Computed values

[HSE06] GaAlSb₂ (P-4m2, No. 115), tungsten interstitial defect, atomically ordered alloy, each species in equilibrium with its pure elemental phase (remark: a lower state may be missing; a hybrid suits this metal reservoir poorly; not checked against measurements): formation energy with Fermi level in mid gap = 4.36 eV, most stable charge with Fermi level in mid gap = 0.00 e, formation energy with Fermi level at valence band top (charge +2) = 3.72 eV, formation energy with Fermi level at valence band top (charge +1) = 3.83 eV, formation energy with Fermi level at valence band top (charge 0) = 4.36 eV
[HSE06] B-diniobium pentoxide, boron-on-niobium substitution, chemical potentials referenced to the elemental phases (remark: a hybrid suits this metal reservoir poorly; not checked against measurements): formation energy with Fermi level in mid gap = 5.30 eV, most stable charge with Fermi level in mid gap = -2 e, formation energy with Fermi level at valence band top (charge +3) = 1.33 eV, formation energy with Fermi level at valence band top (charge +2) = 2.14 eV, formation energy with Fermi level at valence band top (charge -2) = 9.38 eV
[r²SCAN+rVV10 with HSE06 band edges] galena (lead monosulfide), indium-on-lead substitution, chemical potentials referenced to the elemental phases (remark: not checked against measurements): formation energy with Fermi level in mid gap = 0.09 eV, most stable charge with Fermi level in mid gap = 1 e
[rev-vdW-DF2 with HSE06 band edges] Zn4SeS3 (P-43m), Cl on Se's site, an ordered alloy, with the pure elements as reservoirs (remark: not checked against measurements): formation energy with Fermi level in mid gap = -0.31 eV, most stable charge with Fermi level in mid gap = 1 e
[r²SCAN+rVV10 with HSE06 band edges] cristobalite-like GeSe2 (I-42d), Rh on Ge's site, with the pure elements as reservoirs (remark: not checked against measurements): formation energy with Fermi level in mid gap = 1.42 eV, most stable charge with Fermi level in mid gap = -1 e
[r²SCAN with HSE06 band edges] MgZnO₂ (Pmc2₁, No. 26), rhenium-on-zinc substitution, atomically ordered alloy, each species in equilibrium with its pure elemental phase (remark: an unsure finite-size correction; not checked against measurements): formation energy with Fermi level in mid gap = 2.49 eV, most stable charge with Fermi level in mid gap = 3 e
[r²SCAN with HSE06 band edges] hafnium zirconate (P-1, No. 2), palladium interstitial defect, ordered alloy, under the most favorable growth conditions for the defect, Δμ_Pd = 0 eV relative to the elemental phase (remark: a lower state may be missing; not checked against measurements): formation energy with Fermi level in mid gap = 3.45 eV
[r²SCAN with HSE06 band edges] Ga₇AlAs₈ (F-43m, No. 216), erbium-on-gallium substitution, ordered alloy, Wyckoff 24g, coordinated by 4 As at an average 2.46 Å, chemical potentials set to the elemental phases (all Δμ = 0) (remark: the guest's 4f shell is frozen; not checked against measurements): formation energy with Fermi level in mid gap = -0.43 eV, most stable charge with Fermi level in mid gap = 0.00 e
[rev-vdW-DF2 with HSE06 band edges] Mg₃CdTe₄ (P-43m, No. 215), ruthenium-on-cadmium substitution, atomically ordered alloy, each species in equilibrium with its pure elemental phase (remark: not checked against measurements): formation energy with Fermi level in mid gap = 3.64 eV, most stable charge with Fermi level in mid gap = 0.00 e
[r²SCAN+rVV10 with HSE06 band edges] gallium(III) antimonide, rhenium-on-gallium substitution, chemical potentials referenced to the elemental phases (remark: an unsure finite-size correction; not checked against measurements): formation energy with Fermi level in mid gap = 3.44 eV, most stable charge with Fermi level in mid gap = 0.00 e
[r²SCAN+rVV10 with HSE06 band edges] 2H-MoSe2 (P63/mmc), vanadium (V, which isn't a vacancy) on Mo's site, with the pure elements as reservoirs (remark: not checked against measurements): formation energy with Fermi level in mid gap = -0.34 eV, most stable charge with Fermi level in mid gap = -1 e
[HSE06] zircon (ZrSiO₄), germanium-on-zirconium substitution, chemical potentials referenced to the elemental phases (remark: a hybrid suits this metal reservoir poorly; not checked against measurements): formation energy with Fermi level in mid gap = 8.93 eV, most stable charge with Fermi level in mid gap = 0.00 e, formation energy with Fermi level at valence band top (charge +2) = 7.55 eV, formation energy with Fermi level at valence band top (charge 0) = 8.93 eV, formation energy with Fermi level at valence band top (charge -2) = 16.45 eV
[r²SCAN+rVV10 with HSE06 band edges] rock-salt PbSe (Fm-3m), Au on Pb's site, with the pure elements as reservoirs (remark: not checked against measurements): formation energy with Fermi level in mid gap = 1.80 eV, most stable charge with Fermi level in mid gap = -1 e